Crystal & Symmetry & Theory & Remark & Magnetic moment [μ_B/atom] \\
\hline
IrGa$_3$ & P4$_2$/mnm & r²SCAN & - & 0.00 \\
FeNbCl$_6$ & P1 & r²SCAN+U & the magnetic order is undecided & 0.38 \\
TlOCl & P4/nmm & r²SCAN & - & 0.00 \\
orthorhombic Ni$_3$Sb & - & r²SCAN & - & 0.00 \\
Cs$_3$Cr$_2$Cl$_9$ & R3m & r²SCAN & - & 0.00 \\
Au$_3$Ga$_2$Sn & P6$_3$/mmc & r²SCAN & - & 0.00 \\
Lu$_2$CoIrO$_6$ & P2$_1$/c & r²SCAN+U & - & 0.20 \\
Rb$_2$TeO$_4$ & I4/mmm & r²SCAN & - & 0.00 \\
EuMgZn & Pnma & PBE & - & 2.43 \\
Sr$_2$Cu$_2$MnO$_2$Se$_2$ & I4/mmm & r²SCAN & - & 0.00 \\
LaNiRuP$_2$ & I$\bar{4}$m2 & r²SCAN & - & 0.11 \\
Co$_2$O(PO$_4$) & Pnnm & r²SCAN+U & the magnetic order is undecided & 0.62 \\
Be$_2$MnN$_2$ & I4/mmm & r²SCAN+rVV10 & - & 0.00 \\
LuTi$_2$Se$_4$ & C2/m & r²SCAN & - & 0.00 \\
neodymium silver arsenide NdAg5As2 & P4/nmm & r²SCAN & 4f moments left out & 0.00 \\
Mn$_2$Pd$_2$Al & I4/mmm & r²SCAN & - & 0.00 \\